Calculated properties

We ran WC on CaCdZnNAs (P21/m) (remark: doubtful: it includes the strain energy of another functional's geometry) and found that its mixing energy relative to Ca2ZnNAs and Cd2ZnNAs in the P21/m structure is -84.04 meV per atom.
When CaCd3Zn2N2As2 (Pm, no. 6) is calculated with DFT-PBEsol (remark: doubtful: the cell and its end members may not have kept one structure), the mixing energy relative to Ca2ZnNAs and Cd2ZnNAs in the P21/m structure is -24.59 meV per atom.